r2SCAN+rVV10 run on Mg1 Pt7 Si2 [I4/mmm] finished: modulus of rigidity (G) = 78 GPa, Young's modulus (Y) = 209 GPa
r²SCAN run on Ge3 Li2 Zn1 [P3m1] finished: modulus of rigidity (G) = 33 GPa, Young's modulus (Y) = 83 GPa
r²SCAN run on Ce3GeO8 [I-42m] finished: modulus of rigidity (G) = 52 GPa, Young's modulus (Y) = 141 GPa
r²SCAN run on B2 Co2 Ta1 [I4/mmm] finished: modulus of rigidity (G) = 202 GPa, Young's modulus (Y) = 499 GPa
r2SCAN+rVV10 run on P2 S7 [P21/c] finished: modulus of rigidity (G) = 7 GPa, Young's modulus (Y) = 17 GPa
r²SCAN run on O6 Pd1 V2 [P-1] finished: modulus of rigidity (G) = 42 GPa, Young's modulus (Y) = 104 GPa
r2SCAN+rVV10 run on Er4 Se3 Si1 [I4/mmm] finished: modulus of rigidity (G) = 56 GPa, Young's modulus (Y) = 138 GPa
r2SCAN+rVV10 run on P1 Se1 [P21/c] finished: modulus of rigidity (G) = 8 GPa, Young's modulus (Y) = 19 GPa
r²SCAN run on ZrZnGe2 [P4/nmm] finished: modulus of rigidity (G) = 72 GPa, Young's modulus (Y) = 177 GPa
r²SCAN run on Ti2Ge [P63/mmc] finished: modulus of rigidity (G) = 83 GPa, Young's modulus (Y) = 207 GPa
r2SCAN+rVV10 run on Al2 S1 Si1 [I-42d] finished: modulus of rigidity (G) = 38 GPa, Young's modulus (Y) = 97 GPa
r2SCAN+rVV10 run on La2O [P4/mmm] finished: modulus of rigidity (G) = 32 GPa, Young's modulus (Y) = 84 GPa
r²SCAN run on Cu2 Mg1 O3 [Pmmn] finished: modulus of rigidity (G) = 66 GPa, Young's modulus (Y) = 166 GPa
r²SCAN run on N4 O2 Zr5 [C2/m] finished: modulus of rigidity (G) = 126 GPa, Young's modulus (Y) = 314 GPa
r²SCAN run on pyrochlore Dy2Sn2O7 finished: modulus of rigidity (G) = 104 GPa, Young's modulus (Y) = 264 GPa
r²SCAN run on B6 Cr2 Nd1 [Immm] finished: modulus of rigidity (G) = 187 GPa, Young's modulus (Y) = 429 GPa